Calculated properties

| formula | symmetry | system | theory | remark | result |
|---|---|---|---|---|---|
| bare Ag(100) | - | recoil ejection of Ag from the surface, kick along the outward normal to the Ag atom, which has 8 Ag-Ag bonds to the surface and is outermost, 1.33 nm² cell at 0 K | r2SCAN | - | average Ag–Ag bond distance to the substrate before the kick 2.87 Å; q(Ag) of the kicked atom (Bader partitioning, before recoil) -0.02 e; average Bader charge on the bonded Ag neighbours prior to recoil 0.00 e |
| bare (110)-oriented tantalum surface | - | ordered monolayer of the alkyne C12H5F17 (R-C≡CH → RCC* + ½ H2, R = 1H,1H,2H,2H-perfluorodecyl), 2.61 molecules per square nanometre, with 1 in the computational cell | optB88-vdW on rev-vdW-DF2 geometries | this kind of calculation missed its lab check; such changes were mostly too negative; noisy by about 0.05 eV | work function shift ΔΦ on coating -0.05 eV |
| hydroxylated (101) face of α-cristobalite SiO₂ with 4.9 OH nm⁻² present as single silanols | - | band of the O-H stretch of weakly hydrogen-bonded OH bonded to Ga and Si (one mode per cell) at the reacting site after the step O-SiMe3* + GaMe3 → O-GaMe2* + SiMe4 (earlier: SiMe3(NMe2) binds at O-H and loses NMe2 as HNMe2), cell area 1.6 nm² | rev-vdW-DF2 | not checked against measurements; the product may have lower forms | infrared band strength per cell for out-of-plane polarisation 0.2 km/mol |
| Al(C₂H₅) on the (101) face of Al/Cu-terminated θ-CuAl₂ | - | - | rev-vdW-DF2 | this method missed its lab check | energy of formation from Al(s), CH₄(g) and H₂(g) 0.90 eV |
| monoclinic ZrO₂ | P2₁/c | Au-on-Zr substitution (AuZr), charge +1, atom: O with 1 Au at 1.98 Å and 2 Zr at 2.12 to 2.15 Å, 2.0 Å from the defect | r2SCAN ΔSCF | such values missed their lab check | O 1s binding energy shift with respect to the corresponding site in the pristine bulk 0.97 eV; ΔEB(O 1s) relative to the perfect-crystal O site average 0.74 eV; initial-state contribution to the O 1s core-level shift relative to the same site in the perfect crystal 1.54 eV; final-state relaxation contribution to the O 1s BE shift from the perfect-lattice value at the same site -0.57 eV |
| amorphous In-Ga-Zn oxide (In:Ga:Zn = 1:1:4) | - | Zn atom (bonded to 4 O; 2.85 Å from the defect) at an O vacancy (charge 0; the missing O was bonded to 1 In and 2 Zn; nearest metals Zn at 1.6 Å, Zn at 1.7 Å, In at 1.8 Å, Zn at 2.8 Å and In at 3.0 Å) | LAK on r2SCAN geometries | such values missed their lab check; a learned potential made the glass | zinc-67 quadrupolar coupling C_Q -15.4 MHz |
| the reaction Ru(tmm)(CO)3(g) + 13/3 O2(g) → Ru(s) + 4 CO2(g) + 3 CO(g) + 7/3 H2(g) + 2/3 H2O(g) | - | tmm: trimethylenemethane | ωB97M-V with measured sublimation enthalpies | this method missed its lab check | enthalpy change of the reaction at 298 K -17.41 eV |
| electron-induced loss of a singly charged chlorine cation from gas-phase HfCl₄(AsH₃) leaving neutral HfCl₃(AsH₃) and 2 free electrons | - | - | CCSD(T)//ωB97X-D3(BJ) | not checked against measurements | 0 K thermochemical threshold energy 18.02 eV |
| surface reaction SiBr₂CH₃_ads → CH₃_ads + SiBr₂_ads over W(110) | - | - | harmonic transition-state theory on rev-vdW-DF2 | this method missed its lab check on barriers; the barrier may be far too high, as the path may not begin at the reactant's lowest pose; only an estimate, as no saddle converged; a reactant or product has no intact minimum; further bonds break past the saddle | decadic logarithm of the forward rate coefficient in s⁻¹ at 200 °C -4.5; decadic logarithm of the forward rate coefficient in s⁻¹ at 300 °C -1.4; decadic logarithm of the forward rate coefficient in s⁻¹ at 400 °C 0.7 |
| amorphous In-Ga-Zn-O (In:Ga:Zn = 3:2:1) | - | In atom (with a share of the trapped electrons; neighbours O at 2.18, 2.21, 2.23 and 2.32 Å; nearest metal In at 3.19 Å; 1.69 Å from the defect) at an O vacancy (charge 0; the missing O was bonded to 3 In; nearest metals In at 1.7 Å, In at 2.0 Å, In at 2.3 Å, Ga at 3.0 Å and Ga at 3.5 Å) | LAK on r2SCAN geometries | such values missed their lab check, which had only other elements; a learned potential made the glass | nuclear quadrupole interaction constant C_Q(¹¹⁵In) -116 MHz; EFG asymmetry parameter η 0.45 |
| adsorbed atomic H on Si-terminated Mo₃Si(110) precovered with 17.7 × 10¹⁴ F atoms/cm² | - | surface cell area 1.35 nm² | rev-vdW-DF2 | the surface itself rearranges | net Bader charge of the adsorbate -0.40 e; Δφ on adsorption -0.04 eV; highest harmonic vibrational frequency of the adsorbate 1550 cm^-1 |
| TiCp2 adsorbed on Si-terminated C49-TiSi2(021) (axes a < c < b) | - | - | r2SCAN+rVV10//rev-vdW-DF2 | the same calculation in rev-vdW-DF2 missed its lab check; the surface itself rearranges | energy of formation from Ti(s), CH₄(g) and H₂(g) 9.91 eV |
| SiO₂/Si(001) stack (structure 3) | - | Si atom (bonded to 1 H at 1.48 Å and 3 Si at 2.32 to 2.33 Å; bonded to the added H; 2.1 Å into the Si from the interface) at a Si vacancy with added 2 H (charge -1; spin moment 1 μB; 3.4 Å into the Si from the interface) in a stack | r2SCAN ΔSCF on HSE06 geometries | atoms' shifts narrowly missed their lab check; one small model of the interface; the mean of any spin-split line; the frozen core made Si's shifts 12% too large in test molecules | Si 2p BE shift (zero at the mean line inside defect-free Si) -0.52 eV |
| hydrogenated silicon-rich silicon nitride (SRN, a-SiN:H, H atomic fraction 13%) represented by Si₅₂N₅₆H₁₆ | - | one triplet O2 molecule, most favorable site in one cell, center to nearest glass atom 2.46 Å before insertion, shortest contact after insertion 2.47 Å for O–H, no thermal motion | r2SCAN+rVV10 | the glass is a bond-switching model; the search can miss sites where the gas takes an electron or reacts | QTAIM charge of the molecule -0.09 e; integrated spin density on the molecule divided by the free-molecule value 0.97; bond length of the molecule 1.229 Å; greatest distance moved by any atom of the glass 0.12 Å; strain energy of the glass network 0.02 eV |
| breakdown of Hf(NH₃)F₄ already adsorbed on Hf/N-terminated HfN(100) into HfF₄* and NH₃* | - | - | harmonic transition-state theory on optB88-vdW//rev-vdW-DF2 | the same calculation in rev-vdW-DF2 missed its lab check on barriers | decadic logarithm of the forward rate coefficient in s⁻¹ at 200 °C 2.3; decadic logarithm of the forward rate coefficient in s⁻¹ at 300 °C 4.2; decadic logarithm of the forward rate coefficient in s⁻¹ at 400 °C 5.5; lg(k_rev/s⁻¹) at 300 °C, site-normalised, unit coverages 5.2 |
| monoclinic HfO2 | P21/c | La on Hf's site next to Sc on Hf's site, charge -1, spin 1/2, about C1 symmetry, nucleus: Hf with 7 O at 2.01 to 2.32 Å, 2.07 Å from the atom with the most spin | PBEsol on HSE06 geometries | this charge is never the stable one; the isotropic part lacks core polarization | Hf-177 isotropic HFCC -16.1 MHz; axial part (A∥ − A_iso)/2 of the ¹⁷⁷Hf hyperfine tensor -0.71 MHz |
| amorphous Ta2O5 | - | reaction Ta-O + HCl → Ta-Cl + H-O of one molecule with one Ta-O bond, at one 1.87 Å bond picked as typical, with the attacked Ta bonded to 6 O, and the leaving O to 2 Ta at an angle of 135° to the bond | rev-vdW-DF2 on r2SCAN+rVV10 geometries | the same calculation in r2SCAN+rVV10 missed its lab check on reaction energies; a learned potential made the glass; other bonds change too; the search is unsure in glasses with a metal; the molecule splits at another bond first; the attacked bond doesn't fully break | product-state energy with the free molecule plus empty glass as the zero of energy (negative = more stable) 1.16 eV |
| gaseous SiHEt | - | name: ethylhydridosilicon | binary-encounter-Bethe (BEB) theory on G0W0 levels//ωB97X-D3(BJ) | not checked against measurements | total electron ionization cross section at 10 eV 0.401 Å²; total electron ionization cross section at 12 eV 1.11 Å²; total electron ionization cross section at 15 eV 2.44 Å²; total electron ionization cross section at 20 eV 4.90 Å²; total electron ionization cross section at 30 eV 8.16 Å²; total electron ionization cross section at 50 eV 10.3 Å² |
| near-interfacial (V_O + H) defect in the a-Al₂O₃/bixbyite In₂O₃(001) heterostructure | - | depth in a-Al₂O₃ = 0.0 Å, relative to interface 2 | HISS | one site in one model; shallow levels aren't counted; the passivant doesn't stay bonded at the defect; includes a wider rearrangement of the stack; its depth differs with its charge | charge state of lowest formation energy with EF at the VBM of In₂O₃ in the bixbyite structure 3 e; stable charge state with the Fermi level at the conduction band minimum of bixbyite In₂O₃ 1 e |
| bilayer of GaSe-type Ga2SSe (Se-Ga-Ga-S from the bottom) on GaSe-type Ga2SSe (S-Ga-Ga-Se from the bottom) sliding from AbbA BaaB to AbbA CbbC stacking | - | stacking listed bottom to top, anions in uppercase | rev-vdW-DF2 | not checked against measurements; sensitive to the choice of valence shells | interlayer binding energy (in AbbA BaaB stacking) 15.94 meV/Å²; sliding barrier per unit cell out of AbbA BaaB stacking 13.41 meV per unit cell; sliding barrier per area (out of AbbA BaaB stacking) 1.136 meV/Å²; barrier to slide out of AbbA CbbC stacking 11.38 meV per unit cell; peak interlayer shear stress (out of AbbA BaaB stacking) 254 MPa |
| gas-phase abstraction Ru(cod)(CO)3 + OH → Ru(cyclo[CH2CH2CHCHCH2CHCHCH])(CO)3 + H2O | - | cod: 1,5-cyclooctadiene | transition-state theory with Eckart tunneling on r2SCAN-D4//ωB97X-D3(BJ) | not checked against measurements; overstated, as the saddle lies below the reactants | log10 of the high-pressure-limit rate constant (cm³ molecule⁻¹ s⁻¹) at 100 °C -9.3; log10 of the high-pressure-limit rate constant (cm³ molecule⁻¹ s⁻¹) at 200 °C -9.2; log10 of the high-pressure-limit rate constant (cm³ molecule⁻¹ s⁻¹) at 300 °C -9.3; log10 of the high-pressure-limit rate constant (cm³ molecule⁻¹ s⁻¹) at 400 °C -9.5 |
| pristine (100) face of TiN | - | ordered monolayer of the alcohol C10H5F17O (R-OH → RO* + ½ H2, R = 1H,1H,2H,2H-perfluorodecyl), 3.2 molecules per square nanometre, with 2 in the computational cell | BEEF-vdW on rev-vdW-DF2 geometries | this kind of calculation missed its lab check; such changes were mostly too negative | work function shift ΔΦ on coating 0.96 eV |
| reaction Ni(acac)2(g) + 6 NH3(g) → Ni(s) + 6 HCN(g) + 4 CO(g) + 13 H2(g) | - | acac: acetylacetonate | rev-vdW-DF2 | this method missed its lab check, putting depositions too far uphill | reaction energy without zero-point or thermal corrections 19.12 eV; Gibbs free energy of reaction at 200 °C and 1 bar partial pressure of each gas 5.39 eV; Gibbs free energy of reaction at 300 °C and 1 bar partial pressure of each gas 3.20 eV; Gibbs free energy of reaction at 400 °C and 1 bar partial pressure of each gas 0.98 eV |
| the reaction CH3CHCHC(CH3)O* → CH3CCHC(CH3)O* + H* on Al/Ru-terminated RuAl(110) | - | - | harmonic transition-state theory on r2SCAN+rVV10//rev-vdW-DF2 | the same calculation in rev-vdW-DF2 missed its lab check on barriers; the slab's lower magnetic state isn't used | decadic logarithm of the forward rate coefficient in s⁻¹ at 200 °C 10.0; decadic logarithm of the forward rate coefficient in s⁻¹ at 300 °C 10.6; decadic logarithm of the forward rate coefficient in s⁻¹ at 400 °C 11.0; lg(k_rev/s⁻¹) at 300 °C, site-normalised, unit coverages 7.3; log10 of the reactive sticking probability at 300 °C 0.0 |